Computed values

Calculations on a Fe<sub>Al</sub> center in α-aluminum oxide (net spin 3 μB at charge +2 and 2 μB at charge +1) with HSE06 yield a mass-weighted displacement ΔQ between the charge states (+2/+1) of 0.89 amu^½ Å and a largest displacement of an atom between the charge states (+2/+1) of 0.08 Å. Calculations on the reaction RhH(CO)2* → Rh(CO)2* + H* on Rh(111) with RPBE//rev-vdW-DF2 yield an activation barrier from the adsorbed reactant of 0.20 eV. With scalar-relativistic PBE0, we obtain for an isolated neutral Sc–Ti atom pair (lowest electronic state found, relative to the separate atoms) (remark: not checked against measurements) an interaction energy (0.5 Å apart) of 920.0 eV, an interaction energy (0.6 Å apart) of 537.2 eV, an interaction energy (0.7 Å apart) of 305.2 eV, an interaction energy (0.8 Å apart) of 177.8 eV, an interaction energy (0.9 Å apart) of 111.9 eV and an interaction energy (1 Å apart) of 71.46 eV. With r2SCAN+rVV10, we obtain for substitutional SH on the Se site in a freestanding 2H-MoSe<sub>2</sub> monolayer a most stable charge with Fermi level in mid gap of 1 e. Calculations on Na hopping between interstitial positions in HfN (hafnium mononitride) (Fm-3m, #225) with RPBE on r2SCAN geometries (remark: not checked against measurements) yield a migration barrier (in all three dimensions) of 1.11 eV and a solution energy at the highest saddle (against bulk Na) of 10.85 eV. Calculations on the exchange reaction Ir(CH<sub>2</sub>CHCH<sub>2</sub>)(CO)<sub>3</sub>(g) + SiH<sub>2</sub>Cl<sub>2</sub>(g) → IrCl(CO)<sub>3</sub>(g) + SiH<sub>2</sub>ClCH<sub>2</sub>CHCH<sub>2</sub>(g) with ωB97X-D3(BJ) yield a Ir-Cl distance (new bond in the first product) of 2.33 Å, a Ir-Cl Mayer bond order (new bond in the first product) of 0.75, a Hirshfeld charge on the Ir in the first product of 0.00 e, a Si-C distance (new bond in the second product) of 1.87 Å, a Si-C Mayer bond order (new bond in the second product) of 1.05 and a Hirshfeld charge on the Si in the second product of 0.34 e. Calculations on an isolated pair of neutral Ne and Br atoms (lowest electronic state found, positive if the Br end is positive) with scalar-relativistic r2SCAN yield a dipole moment (2.8 Å apart) of -0.19 D. With DD-PBE0, we obtain for H interstitial in 1:3:2 (In:Ga:Zn) amorphous In-Ga-Zn oxide (remark: a learned potential made the glass; not checked against measurements; in r2SCAN it would probably ionise first at some sites; a larger cell would probably lower r2SCAN's barrier at some sites) a standard deviation over sites of the lowest single-hop barrier (charge -1, from H on metal to a hydroxyl) of 0.33 eV. With r2SCAN+rVV10, we obtain for P42/nmc tetragonal HfO<sub>2</sub>:(Gd,F), Gd on 3.12% of cation sites, F on 1.56% of anion sites (stress-free, one quasi-random Hf31GdO63F cell) a density of 10.490 g/cm³. Calculations on an isolated neutral Al–Cl atom pair (lowest electronic state found, positive if the Cl end is positive) with scalar-relativistic r2SCAN yield a dipole moment (0.4 Å apart) of -0.35 D, a dipole moment (0.45 Å apart) of -0.31 D, a dipole moment (0.5 Å apart) of -0.50 D, a dipole moment (0.6 Å apart) of -0.48 D, a dipole moment (0.7 Å apart) of 2.01 D and a dipole moment (0.8 Å apart) of 2.47 D. With r2SCAN+rVV10 on rev-vdW-DF2 geometries, we obtain for an ordered monolayer of the thiol C11H24OS (R-SH → RS* + ½ H2, R = 11-hydroxyundecyl) on bare Mo(110) (3.58 molecules per nm², 1 per cell) (remark: this kind of calculation missed its lab check; such changes were mostly too negative) a change in work function on coating of -1.43 eV. With RPBE on rescaled PBEsol geometries, we obtain for the step along [010] on the Al-ended (100) surface of RuAl (Pm-3m) (unreconstructed, one layer high, from the vicinal (501) surface with terraces 14.9 Å wide, second lowest-energy edge termination in PBEsol at midway chemical potentials, whose least coordinated atom is Al with 8 neighbours, with 0.5 fewer Al atoms per period than the crystal and its terraces would have) (remark: such dipoles came out smaller than the few measured ones) a step dipole moment per period (positive if it lowers the work function) of -0.606 D. Calculations on In2O3 (Ia-3) with Zr on 6.25% of the In sites (1.9×10²¹ cm⁻³) (periodic array of neutral dopants, site beside 6 O, at the undoped r2SCAN lattice, site symmetry 2, no spin-orbit coupling) with LAK on r2SCAN geometries (remark: the same calculation in HSE06 missed its lab check; another form is close in energy, and other methods may prefer it) yield a rise of the absorption edge (undoped host with as many electrons in rigid bands) of 1.680 eV, an optical effective mass (undoped host with as many electrons in rigid bands) of 0.463 m_e and a unscreened plasma energy (undoped host with as many electrons in rigid bands) of 2.39 eV. Calculations on gaseous GeH(iBu) (name: hydrido(isobutyl)germanium) with ωB97M-V//ωB97X-D3(BJ) (remark: not checked against measurements) yield an adiabatic ionization energy of 7.87 eV. Calculations on Hf<sub>0.5</sub>Zr<sub>0.5</sub>O<sub>2</sub>:Sn (Pca2₁, Sn on 6.25% of cation sites) ((001) film at 0% biaxial strain, one quasi-random Hf15Zr15Sn2O64 cell) with r2SCAN+rVV10 yield an effective coordination number of O of 3.4 and a mean bond length of O of 2.136 Å. Calculations on 4H-SiC (P63mc) with B on 0.781% of the C sites (3.8×10²⁰ cm⁻³) (periodic array of neutral dopants, site beside 4 Si (quasi-cubic), at the undoped r2SCAN lattice, site symmetry 3m, no spin-orbit coupling) with TASK on r2SCAN geometries (remark: not checked against measurements; another form is close in energy, and other methods may prefer it; its carriers are neither clearly free nor bound) yield a magnetic moment per dopant of 0.64 μB, a magnetic moment on B of 0.10 μB and a magnetic moment on B's neighbors of 0.06 μB. Calculations on a Zn atom (bonded to 5 O at 1.93 to 2.32 Å) in In-Ga-Zn oxide (amorphous, 3:1:2 metal atomic ratio) (defect-free, quenched sample 7) with HSE06 on r2SCAN geometries (remark: such values missed their lab check; a learned potential made the glass) yield a quadrupole coupling C_Q of ⁶⁷Zn of 21.9 MHz. With optB88-vdW//r2SCAN+rVV10, we obtain for the reaction O-H* + Hf(NMe2)4 → O-Hf(NMe2)3* + HNMe2 (Hf(NMe2)4 = tetrakis(dimethylamido)hafnium) at a full inhibitor layer of acetylacetone (enol) (bound by Hacac + OH* → C5H7O2* + H2O; 3.3 per nm²) on amorphous HfO<sub>2</sub> with 6.7×10¹⁴ OH/cm² (1.19 nm² cell) (remark: not checked against measurements; a surface atom is drawn up, over an unknown barrier; one patch of a glass that a learned potential made) a reaction energy (from the separated reactants to the adsorbed products) of 0.05 eV and a reaction energy (from the separated reactants to the separated products) of 0.29 eV. With one-shot HSE06 on r2SCAN+rVV10 orbitals and geometries, we obtain for a free-standing (110) slab of monoclinic (P21/c) ZrO<sub>2</sub> with 8 cation layers (at -1.5% biaxial strain, bare) (remark: this method missed its lab check; the k-mesh can miss a band edge) an ionisation energy (from the bulk band edge, mean of both faces) of 6.92 eV. Calculations on a Zn atom (bonded to 3 O; 3.46 Å from the defect) at an O vacancy holding two H (charge +2; as one H on metal and a hydroxyl; the missing O was bonded to 1 In, 1 Ga and 2 Zn; nearest metals In at 2.0 Å, Zn at 2.2 Å, Zn at 2.4 Å, Ga at 2.6 Å and Zn at 3.5 Å) in In-Ga-Zn oxide (amorphous, 1:1:2 metal atomic ratio) with LAK on r2SCAN geometries (remark: such values missed their lab check; a learned potential made the glass; includes a lasting rearrangement of the glass) yield a quadrupole coupling C_Q of ⁶⁷Zn of 51.1 MHz. Calculations on an O atom (neighbours Zn at 1.81 Å (which has 3 O), Ga at 1.83 Å (4 O), In at 2.10 Å (4 O); 3.99 Å from the defect) at an O vacancy holding one H (charge +1; as H on metal; the missing O was bonded to 2 In and 1 Ga; nearest metals In at 2.0 Å, Ga at 2.0 Å, In at 2.1 Å, Ga at 3.0 Å and In at 3.5 Å) in reduced-density amorphous InGaZnO<sub>4</sub> (ρ = 5.24 g cm⁻³) with LAK ΔSCF on r2SCAN geometries (remark: not checked against measurements; a learned potential made the glass; without the cell's charged background, about 0.2 eV higher per unit of positive charge) yield a core-level O 1s binding-energy shift (relative to its element's mean in the defect-free film) of 0.80 eV. With harmonic transition-state theory on RPBE//rev-vdW-DF2, we obtain for the surface reaction CCHCC(C)O_ads → CCHC_ads + CCO_ads over Ir(211) a log10 of the forward rate constant in s⁻¹ (200 °C) of 4.4, a log10 of the forward rate constant in s⁻¹ (300 °C) of 6.0, a log10 of the forward rate constant in s⁻¹ (400 °C) of 7.2 and a log10 of the backward rate constant in s⁻¹ (300 °C, per site at unit coverages) of 2.8. Calculations on an Ir<sub>Ge</sub> center in diamond-cubic germanium (Fd-3m, #227) with HSE06 (remark: an unsure finite-size correction; unreliable, as a larger cell changes the relaxation energy greatly; this method missed its lab check on levels) yield a mean phonon energy (hole capture at charge -1) of 19 meV. Calculations on perovskite BaTiO3 with 7 Ca for Ba in 8 formula units (one quasi-random cell, stress-free, space group Pm, pseudocubic axes a ≤ b ≤ c) with r2SCAN+rVV10 (remark: not checked against measurements; includes local shifts around the defects) yield a mean polar displacement of Ti along a of 0.000 Å, a mean polar displacement of Ti along b of 0.124 Å and a mean polar displacement of Ti along c of 0.105 Å.